Calculated properties

Formula & Space group & Case & Functional & Remark & Result \\
\hline
an extra Ge atom in amorphous SiOₓ with x = 1.5 & - & mean over cells' lowest sites & r2SCAN+rVV10 on r2SCAN geometries & not checked against measurements; the glass is a bond-switching model; charge or spin leaves the guest in some cells & transition level above valence band (+1/0) 0.39 eV \\
a-InGaZnO (In:Ga:Zn = 1:3:6) & - & O atom (of those within 4 Å) whose 1s level changes most at an O vacancy (charge 0) & r2SCAN with half a core hole & such values missed their lab check; a learned potential made the glass; some sites may ionize in a larger cell; some sites include a lasting rearrangement of the glass & scatter (1σ) of the centroid of the O K-edge absorption (over 33 sites) 0.28 eV; centroid of the O K-edge absorption (over 528 to 548 eV, with 1 eV broadening, calibrated to ZnO's measured peak, mean over the 3 sites where it's bonded to 1 Ga and 2 Zn) 538.92 eV; centroid of the O K-edge absorption (over 528 to 548 eV, with 1 eV broadening, calibrated to ZnO's measured peak, mean over the 9 sites where it's bonded to 1 Ga and 3 Zn) 538.99 eV; centroid of the O K-edge absorption (over 528 to 548 eV, with 1 eV broadening, calibrated to ZnO's measured peak, mean over the 5 sites where it's bonded to 1 In, 1 Ga and 2 Zn) 538.78 eV; centroid of the O K-edge absorption (over 528 to 548 eV, with 1 eV broadening, calibrated to ZnO's measured peak, mean over the 3 sites where it's bonded to 1 In and 3 Zn) 538.61 eV \\
the aqueous equilibrium [Sn(C2O4)(OH)2(H2O)2] ⇌ [Sn(C2O4)(OH)3(H2O)]⁻ + H⁺ & - & ligand, in any protonation state: oxalate & DLPNO-CCSD(T)/CBS//B3LYP-D4 plus ωB97M-V/SMD solvation with no outer waters and a literature proton hydration energy & the same calculation in ωB97M-V/SMD missed its lab check; the method's mean absolute error on like measurements is 4.4 log units & pKa at 25 °C 0.2 \\
α-cristobalite SiO2(101) slab with 4.9 single Si–OH groups per square nanometer of surface & - & reaction Zr-O-H* + Ti(OMe)4 → Zr-O-Ti(OMe)3* + MeOH (next cycle's ligand exchange; following O-H* + ZrCl4 → O-ZrCl3* + HCl and then O-ZrCl3* + H2O → O-ZrCl2(OH)* + HCl and then O-ZrCl2(OH)* + H2O → O-ZrCl(OH)2* + HCl and then O-ZrCl(OH)2* + H2O → O-Zr(OH)3* + HCl; the grafted Zr is bonded to one O and one OH of the surface), 1.63 nm² cell & r2SCAN+rVV10 & - & length of the new Ti-O bond in the product 1.75 Å \\
single Si atom on suspended single-layer h-BN containing a double vacancy & - & at the transition state for passing through & r2SCAN+rVV10 & - & harmonic wavenumber of the guest with the sheet held still (highest mode) 537 cm-1; harmonic wavenumber of the guest with the sheet held still (2nd highest mode) 509 cm-1; harmonic wavenumber of the guest with the sheet held still (3rd highest mode) 108 cm-1 \\
aqueous-phase scission of the silicon–germanium bond in SiF3-Ge(SiH3)3 (a molecular model for SiGe) by HF & - & 3 further explicit waters, etchant at 1 mol/L, associative path & B3LYP-D4/C-PCM & this method missed its lab check; B3LYP-D4 and ωB97M-V disagree, so the saddle may be misplaced; ωB97M-V's barriers for Ge and SiGe are far above those from measured etch rates & Gibbs energy rise at 25 °C (between the two points that set ωB97M-V's barrier) 96.9 kJ/mol \\
SiTa2 & I4/mcm & substrate-free layer, 0.41 nm thick, parallel to the (100) plane, 4 atomic layers, both faces Si-terminated, 300 K, current along [010] & PBEsol on rescaled r2SCAN geometries & not checked against measurements & ballistic conductance per width (Fermi level shifted by -0.2 eV) 2.91 G₀/nm; ballistic conductance per width (Fermi level shifted by -0.1 eV) 2.78 G₀/nm; ballistic conductance per width (Fermi level shifted by +0.1 eV) 2.78 G₀/nm; ballistic conductance per width (Fermi level shifted by +0.2 eV) 3.33 G₀/nm \\
monoclinic HfO2 & P21/c & oxygen-site sulfur next to hafnium-site indium, charge 0, spin 1/2, on the O site with 3 Hf at a mean 2.08 Å, about C1 symmetry, nucleus: O with 4 Hf at 2.15 to 2.24 Å, 2.85 Å from the atom with the most spin & DD-PBE0 on HSE06 geometries & this charge is never the stable one & isotropic ¹⁷O hyperfine coupling a -12.1 MHz; axial ¹⁷O hyperfine coupling b (A∥ = a + 2b) -5.94 MHz; quadrupole coupling eQVzz/h of ¹⁷O -0.61 MHz; net spin on the atom (in its Voronoi cell) 0.039 electrons \\
solid Ir2(cod)2Cl2 & - & molecular crystal, space group Pbca, 8 formula units per primitive cell & rev-vdW-DF2 & - & density 2.729 g/cm³; shortest lattice constant 13.295 Å; middle lattice constant 15.177 Å; longest lattice constant 16.206 Å \\
monoclinic Ga2O3 & - & lithium at an interstitial site next to gallium-site beryllium, charge +1, spin 1/2, on the Ga site with 4 O at a mean 1.84 Å, about Cs symmetry, nucleus: Be with 3 O at 1.56 to 1.58 Å and 1 Li at 2.34 Å, part of the defect, 2.74 Å from the atom with the most spin & DD-PBE0 on HSE06 geometries & - & isotropic ⁹Be hyperfine coupling a 0.39 MHz; axial ⁹Be hyperfine coupling b (A∥ = a + 2b) -0.44 MHz; quadrupole coupling eQVzz/h of ⁹Be 2.06 MHz; net spin on the atom (in its Voronoi cell) -0.002 electrons \\
gallium zinc oxide (amorphous, 1 Ga per 2 Zn) & - & Zn atom (bonded to 4 O at 1.91 to 2.11 Å) (the higher in coupling of 2 such), defect-free, quenched sample 5 & DFT (r2SCAN) & such values missed their lab check; a learned potential made the glass & quadrupole coupling C_Q of ⁶⁷Zn 19.3 MHz; field-gradient asymmetry η 0.49 \\
rutile-type TiO2 with 2 substitutional Y on the Ti sublattice and 1 vacancy on the O sublattice per 8-formula-unit cell & - & lowest arrangement found, (110) film clamped to the lattice of RuO2, space group Cm & r2SCAN+rVV10 & not checked against measurements; the rutile cell may be better seen as another phase, as it has trigonal-prismatic sites; the rutile cell is partly reconstructed; for one orientation of the dopants; the film keeps a shear from its dopants' order & strain imposed on the film's plane through the basal lattice constant (positive if tensile) -5.73 %; strain imposed on the film's plane through lattice constant c (positive if tensile) -0.98 % \\